We ran PET-OMAD-S (machine-learned potential) on GePb₂C₂ in R3m and found that its ΔEf is 0.9 eV/atom.
We ran DFT-r2SCAN on LiPd2Sn in Fm-3m and found that its ΔEf is -0.7 eV/atom.
We ran r²SCAN+D3(BJ) on TiVCSi in R3m (remark: doubtful: it includes the strain energy of another functional's geometry) and found that its ΔEf is -0.6 eV/atom.
We ran PET-MAD-S 1.6 (machine-learned potential) on Ga3AlAs4 in P3m1 and found that its ΔEf is -0.5 eV/atom.
When MoRu in P3̄m1 is calculated with optB88-vdW (remark: doubtful: it includes the strain energy of another functional's geometry), the ΔEf is 0.2 eV/atom.
We ran r²SCAN+D3(BJ) on NbReS₂Te₂ in Pmn2₁ and found that its ΔEf is -0.6 eV/atom.
In experiments on CdSe (α, P63mc), the formation enthalpy is -142.3 kJ/mol (298.15 K, third law evaluation, transpiration vapour pressure). When CdSe in P6₃/mmc is calculated with SevenNet-0 (machine-learned potential) (remark: doubtful: it includes the strain energy of another functional's geometry), the ΔEf is -0.4 eV/atom.
We ran SevenNet-0 (machine-learned potential) on PtPdSi in F4̄3m and found that its ΔEf is -0.7 eV/atom.
We ran PBE+D3(BJ) on AgAsO₂ in P4mm and found that its ΔEf is -0.4 eV/atom.
We ran DFT (LDA) on CrCo₃Tl₂Se₄ in P4̄m2 (remark: doubtful: it includes the strain energy of another functional's geometry) and found that its ΔEf is -0.1 eV/atom.
When Ca2In2O5 in Ima2 is calculated with SevenNet-l3i5 (machine-learned potential), the ΔEf is -2.1 eV/atom.
When LT-TiPtGe is calculated with rSCAN, the ΔEf is -1.0 eV/atom.
When TiW₂NbSi₄ in Pmm2 is calculated with PET-MAD-S 1.6 (machine-learned potential) (remark: doubtful: it relaxed to a cell whose proportions differ from the given one's by over 8%), the ΔEf is -0.2 eV/atom.
We ran DFT-PBE on ZrCrCo in Amm2 and found that its ΔEf is -0.2 eV/atom.
We ran DFT (LDA) on RbMg₄ScAs₄ in P2/m (remark: doubtful: it includes the strain energy of another functional's geometry) and found that its ΔEf is -0.7 eV/atom.
We ran DFT-PBE on TiV₂Co₆Ni₃ in R3̄m and found that its ΔEf is -0.2 eV/atom.
We ran PET-MAD-S 1.6 (machine-learned potential) on Zn₂C in Pnnm and found that its ΔEf is 0.5 eV/atom.
When SrAl₂NbO₆ in P3̄m1 is calculated with DFT-PBE, the ΔEf is -2.6 eV/atom.
When Ni₄CuIn₅ in P4/m is calculated with DFT-PBEsol, the ΔEf is -0.1 eV/atom.
When Nb₂VN₃ in Immm is calculated with MACE-MPA-0 (machine-learned potential), the ΔEf is -0.9 eV/atom.
When LaNbO₃ in Pm3̄m is calculated with vdW-DF-cx, the ΔEf is -2.9 eV/atom.
We ran SCAN on In₂GaSb₃ in P3̄m1 (remark: doubtful: it includes the strain energy of another functional's geometry) and found that its ΔEf is 0.0 eV/atom.
When KLaHf₂O₆ in Pmm2 is calculated with DFT-PBEsol, the ΔEf is -3.4 eV/atom.
We ran vdW-DF-cx on GePbO₂ in P4mm and found that its ΔEf is -1.2 eV/atom.